First-principles data

A neutral gallium antisite on the aluminum site (Ga(Al)) (3-fold site) in Al2Ga5N5P2 (P1) (28-atom host supercell) was studied in HSEsol, where its computed maximum bandgap in the neighbourhood of the Fermi energy equals 0.813 eV and its computed ε(lowest unoccupied) − ε(highest occupied) equals 0.813 eV.
Within r2SCAN meta-GGA, Pb substituting for Ge in Ti5Ge3 (P63/mcm) (1 in 12) is found to have a density of electronic states g(E) within roughly 0.4 eV on either side of the Fermi level of 0.696 states/eV per atom.
A calcium-for-yttrium substitution (Ca(Y)) in AlGa5Y (P4/mmm) (dopant: Ca, 16.7%) was studied in GGA-PBEsol (remark: doubtful: the k-mesh, or the interpolation on it, may be too coarse), where its density of electronic states g(E) within roughly 0.4 eV on either side of the Fermi level equals 0.348 states/eV per atom.
A neutral sulfur vacancy (V(S)) (site 1 of 3) in ordered W0.25Mo0.75S1.5Te0.5 (P-6m2) (36-atom host supercell) was studied in r2SCAN+rVV10, where its mean radial displacement of the defect's first coordination shell (positive outward) equals 0.028 angstrom and its maximum atomic displacement in the host lattice equals 0.114 angstrom.
Within r2SCAN meta-GGA, a chlorine-for-carbon substitution (Cl(C)) (site 3 of 3) in Al2C3TaTi4 (R3m) (site fraction 1/12) is found to have a density of electronic states g(E) within roughly 0.4 eV on either side of the Fermi level of 0.359 states/eV per atom.
An iodine-for-selenium substitution (I(Se)) (site 2 of 4) in ordered In0.625Ga0.375Te0.5Se0.5 (P3m1) (site fraction 1/12) was studied in HSE06+D3(BJ), where its computed maximum bandgap in the neighbourhood of the Fermi energy equals 0.678 eV and its computed ε(lowest unoccupied) − ε(highest occupied) equals 0.000 eV.
Si substituting for Ge (site 3 of 5) in SnGe11 (P31m) (1 in 66) was studied in HSE06 hybrid DFT, where its ΔE_sub equals 0.04 eV.
Within r2SCAN+rVV10, an indium-for-zinc substitution (In(Zn)) in ordered Hg0.75Zn0.25Te (R3m) (site fraction 1/4) is found to have a computed ε(lowest unoccupied) − ε(highest occupied) of 0.000 eV.
The (110) surface of B2 CaPd (9.8-Å-thick slab) was studied in GGA-PBEsol, where its vacuum work function equals 3.08 eV.
Y6BSe3S2 (C2/m) was studied in GGA-PBEsol (remark: without LO-TO splitting), where its highest optical phonon frequency at Γ equals 446 cm^-1.
A neutral magnesium vacancy (V(Mg)) (site 2 of 2) in Mg2Si2Y (P4/mmm) (vs. pure elements, 30 atoms/cell) was studied in DFT-LDA (remark: doubtful: it includes the strain energy of another functional's geometry), where its formation energy E_f equals 0.99 eV.
P substituting for Se (site 1 of 7) in Cd5Zn2Se7 (Cm) (1 in 21) was studied in PET-OMat-S+D3(BJ) (machine-learned potential), where its ΔE_sub equals 1.74 eV.
HfTiSnS6 (Cm) was studied in r2SCAN0 (remark: doubtful: it includes the strain energy of another functional's geometry), where its ΔE_mix vs. C2/m HfSn2S6 and C2/m HfTi2S6 equals 15.98 meV/atom.
Within DFT-LDA, Ta3Mo2Fe (P4/mmm) is found to have a density of electronic states g(E) within roughly 0.2 eV on either side of the Fermi level of 0.700 states/eV per atom, an electron spin polarization in an energy window around E_F of 14.46 % and a maximum local spin moment of 0.859 μB.
Within rVV10, a sheet of HfZr3S8 (P2/m) (1 layer) (remark: doubtful) is found to have a m_e* of 0.51 m₀.
Within r2SCAN meta-GGA, the (010) surface of Br4I2Rb2Ti (C2/m) (11.2-Å-thick slab) is found to have an E_vac − E_CBM of 4.82 eV.